Calculated properties

Compound & System & Functional & Remark & Result \\
\hline
NH2 adsorbed on Si(100)-(2×1), with one H on each dimer atom & coverage 0.85 per nm², intact & HSE06-D3//r2SCAN+rVV10 & not checked against measurements; at best metastable, as a reacted form is lower in r2SCAN+rVV10; a bond of the surface opens & E$_{ads}$ (negative for stable adsorption) -1.75 eV \\
Ru(PF$_3$)$_5$ on the (0001) surface of ruthenium precovered with 7.5 oxygen atoms per nm² & lateral cell area: 1.59 nm² & r2SCAN+rVV10//rev-vdW-DF2 & the same calculation in rev-vdW-DF2 missed its lab check on clean surfaces & adsorption energy (negative values indicate binding) -0.98 eV; adsorption energy difference from the bare surface (positive if weaker) -0.20 eV \\
AlMe2Cl adsorbed on fluorinated β-Ga2O3(010), with 2.9 terminal F and 8.7 bridging F per nm² & coverage 0.73 per nm², intact & ωB97M-V//r2SCAN+rVV10 & not checked against measurements; counts from the monomer, though the vapour can be largely dimers; the surface is metastable, as it has a lower form; at best metastable, as a reacted form is lower in r2SCAN+rVV10 & E$_{ads}$ (negative for stable adsorption) -2.34 eV \\
Co(tmeda)Cl2 adsorbed on Co/Si-terminated CoSi(100) precovered with 16.6 Si per nm² & 1.56 nm² cell, tmeda: tetramethylethylenediamine & rev-vdW-DF2 & this method missed its lab check on clean surfaces; the surface itself rearranges; the layer rearranges into a lower form than its reference; an adsorbed state may be short-lived & adsorption energy (negative values indicate binding) -2.80 eV \\
HF(ads) on diamond(111) with one C–H bond per topmost C atom & intact molecule, surface coverage 1.14 nm^-2 & RPA+rSE@PBEsol//r2SCAN+rVV10 & not checked against measurements & E$_{ads}$ (negative for stable adsorption) -0.10 eV \\
tricarbonyl(2,3-dimethylbutadiene)ruthenium adsorbed on TiN(111), with a full layer of NH in the places of the next N & intact molecule, surface coverage 1.08 nm^-2 & r2SCAN+rVV10 & not checked against measurements; an idealized termination & E$_{ads}$ (negative for stable adsorption) -0.67 eV \\
NH$_3$ on bare hex-La$_2$O$_3$(0001) & intact molecule, surface coverage 0.83 nm^-2 & ωB97M-V//r2SCAN+rVV10 & - & E$_{ads}$ (negative for stable adsorption) -0.69 eV \\
MeOH adsorbed on bare α-MoO3(010) & intact molecule, surface coverage 0.77 nm^-2 & ωB97M-V//r2SCAN+rVV10 & - & E$_{ads}$ (negative for stable adsorption) -0.39 eV \\
NiCp2 adsorbed on amorphous HfO2 with 6.7 OH per nm² & coverage 0.84 per nm², intact & HSE06-D3//r2SCAN+rVV10 & not checked against measurements; one small patch, and a learned potential made the glass & E$_{ads}$ (negative for stable adsorption) -1.26 eV \\
atomic F adsorbed on bare Cu(111) & coverage 1.14 per nm² & RPBE & the same calculation in r2SCAN+rVV10 missed its lab check & E$_{ads}$ (negative for stable adsorption) -3.63 eV; E(adsorbate/surface) − E(surface) − ½E(F$_2$) -2.65 eV \\
SiCl$_4$ adsorbed at bare 4H-SiC (11-20) & intact molecule, surface coverage 0.93 nm^-2 & RPBE-D3//r2SCAN+rVV10 & the same calculation in r2SCAN+rVV10 missed its lab check; at best metastable, as a reacted form is lower in r2SCAN+rVV10 & E$_{ads}$ (negative for stable adsorption) -0.55 eV \\
HCl adsorbed on a β-Si$_3$N$_4$(0001) surface terminated with 6.0 NH$_2$ nm⁻² and 6.0 NH nm⁻² & intact molecule, surface coverage 0.67 nm^-2 & RPBE-D3//r2SCAN+rVV10 & not checked against measurements; at best metastable, as a reacted form is lower in r2SCAN+rVV10 & E$_{ads}$ (negative for stable adsorption) -0.15 eV \\
HI/α-cristobalite SiO$_2$(101), single-silanol density 4.9 nm⁻² & intact molecule, surface coverage 0.61 nm^-2 & HSE06-D3//r2SCAN+rVV10 & the same calculation in r2SCAN+rVV10 missed its lab check & E$_{ads}$ (negative for stable adsorption) -0.42 eV \\
MoO2 adsorbed on Mo(321) precovered with 16.2 Si per nm² & 1.11 nm² cell & r2SCAN+rVV10//rev-vdW-DF2 & the same calculation in rev-vdW-DF2 missed its lab check on clean surfaces; the surface itself rearranges & adsorption energy (negative values indicate binding) -6.52 eV; adsorption energy difference from the bare surface (positive if weaker) 1.51 eV \\
MoO$_2$Cl$_2$ on a fluorinated rutile SnO$_2$(110) slab with 4.7 terminal and 4.7 bridging F per square nanometre & intact molecule, surface coverage 0.78 nm^-2 & rev-vdW-DF2//r2SCAN+rVV10 & not checked against measurements; depends on the slab's thickness; at best metastable, as a reacted form is lower in r2SCAN+rVV10 & E$_{ads}$ (negative for stable adsorption) -0.39 eV \\
atomic F adsorbed on amorphous Al2O3 with 7.2 F per nm² & adsorbate density 0.90 nm^-2 & ωB97M-V//r2SCAN+rVV10 & not checked against measurements; one small patch, and a learned potential made the glass; the surface is metastable, as it has a lower form; a bond of the surface opens & E$_{ads}$ (negative for stable adsorption) -2.28 eV; E(adsorbate/surface) − E(surface) − ½E(F$_2$) -1.47 eV \\
Al/Ir-terminated IrAl(110) with adsorbed CH$_4$ & - & r2SCAN+rVV10//rev-vdW-DF2 & the same calculation in rev-vdW-DF2 missed its lab check & adsorption energy (negative values indicate binding) -0.14 eV \\
AlMe2Cl adsorbed on fluorinated monoclinic ZrO2(-111), with 18.0 F per nm² & intact molecule, surface coverage 0.75 nm^-2 & HSE06-D3//r2SCAN+rVV10 & not checked against measurements; counts from the monomer, though the vapour can be largely dimers; the surface is metastable, as it has a lower form; at best metastable, as a reacted form is lower in r2SCAN+rVV10; a bond of the surface opens & E$_{ads}$ (negative for stable adsorption) -1.60 eV \\
AlH$_2$(CH$_3$) adsorbate on Al-terminated γ-TiAl (110) & - & rev-vdW-DF2 & this method missed its lab check & adsorption energy (negative values indicate binding) -2.03 eV; E$_{form}$ (ref. Al(s), CH$_4$(g), H$_2$(g)) -0.45 eV \\
HBr on hydroxylated wz-ZnO(0001) with 5.6 nm⁻² bridging OH & intact molecule, surface coverage 0.92 nm^-2 & rev-vdW-DF2//r2SCAN+rVV10 & not checked against measurements; the slab has an unscreened polarization field; at best metastable, as a reacted form is lower in r2SCAN+rVV10; a bond of the surface opens & E$_{ads}$ (negative for stable adsorption) -0.13 eV \\
atomic N adsorbed on hydroxylated bixbyite In2O3(111), with 3.4 bridging OH per nm² & adsorbate density 0.56 nm^-2 & rev-vdW-DF2//r2SCAN+rVV10 & not checked against measurements; the gap nearly closes, so it's sensitive to the cell and method; a bond of the surface opens & E$_{ads}$ (negative for stable adsorption) -2.39 eV; E(adsorbate/surface) − E(surface) − ½E(N$_2$) 2.76 eV \\
atomic H adsorbed on Ge(110), with one H on each top Ge atom & coverage 0.74 per nm² & HSE06-D3//r2SCAN+rVV10 & not checked against measurements; at best metastable, as a reacted form is lower in r2SCAN+rVV10; a bond of the surface opens & E$_{ads}$ (negative for stable adsorption) -0.91 eV; E(adsorbate/surface) − E(surface) − ½E(H$_2$) 1.35 eV \\
acetylacetone (enol) adsorbed on chlorinated rutile TiO2(110), with 2.6 terminal Cl and 2.6 bridging Cl per nm² & coverage 0.87 per nm², intact & rev-vdW-DF2//r2SCAN+rVV10 & not checked against measurements; depends on the slab's thickness & E$_{ads}$ (negative for stable adsorption) -1.26 eV \\
SiH$_4$ adsorbed on the (111) face of rhodium with an existing adlayer of 1.3 acac/nm² & 1.57 nm² cell, acac: acetylacetonate & rev-vdW-DF2 & this method missed its lab check on clean surfaces; it may split as it lands & adsorption energy (negative values indicate binding) -0.17 eV \\
HI adsorbed on the O-precovered (10.7 nm⁻²), Al/Ni-terminated NiAl(110) surface & lateral cell area: 0.94 nm² & r2SCAN+rVV10//rev-vdW-DF2 & the same calculation in rev-vdW-DF2 missed its lab check on clean surfaces; the surface itself rearranges; an adsorbed state may be short-lived & adsorption energy (negative values indicate binding) -0.57 eV \\
HF on the (211) surface of iridium precovered with 14.6 fluorine atoms per nm² & lateral cell area: 1.09 nm² & optB88-vdW//rev-vdW-DF2 & the same calculation in rev-vdW-DF2 missed its lab check on clean surfaces; an adsorbed state may be short-lived; the layer has a lower arrangement that the search missed & adsorption energy (negative values indicate binding) -0.26 eV; adsorption energy difference from the bare surface (positive if weaker) 0.03 eV \\
MeSH adsorbed on amorphous Si2N2O with 1.7 NH2, 3.4 OH and 3.4 NH per nm² & intact molecule, surface coverage 0.85 nm^-2 & ωB97M-V//r2SCAN+rVV10 & not checked against measurements; one small patch, and a learned potential made the glass; the surface is metastable, as it has a lower form & E$_{ads}$ (negative for stable adsorption) -0.52 eV \\
adsorbed TiCl$_4$ on clean GaAs(110) & intact molecule, surface coverage 0.74 nm^-2 & ωB97M-V//r2SCAN+rVV10 & the same calculation in r2SCAN+rVV10 missed its lab check & E$_{ads}$ (negative for stable adsorption) -0.94 eV \\
SiH(NMe2)3 adsorbed on bare θ-TaN(0001), ending in Ta & intact molecule, surface coverage 1.12 nm^-2 & rev-vdW-DF2 & the same calculation in r2SCAN+rVV10 missed its lab check; the surface is metastable, as it has a lower form; at best metastable, as a reacted form is lower in r2SCAN+rVV10 & E$_{ads}$ (negative for stable adsorption) -2.10 eV \\
atomic Cl adsorbed on Al-terminated θ-CuAl2(001) precovered with 2.7 Al per nm² & lateral cell area: 1.46 nm² & RPBE//rev-vdW-DF2 & the same calculation in rev-vdW-DF2 missed its lab check on clean surfaces & adsorption energy (negative values indicate binding) -3.91 eV; adsorption energy difference from the bare surface (positive if weaker) -0.33 eV \\
MgCp2 adsorbed on bare Co(0001) & intact molecule, surface coverage 1.19 nm^-2 & vdW-DF2 & the same calculation in r2SCAN+rVV10 missed its lab check; partly dissociated, with a bond stretched by over 18%; at best metastable, as a reacted form is lower in r2SCAN+rVV10 & E$_{ads}$ (negative for stable adsorption) -0.53 eV \\
OH/CoSi$_2$(111), clean surface, Si-Co-Si trilayer termination & intact molecule, surface coverage 0.91 nm^-2 & rev-vdW-DF2 & not checked against measurements & E$_{ads}$ (negative for stable adsorption) -3.86 eV \\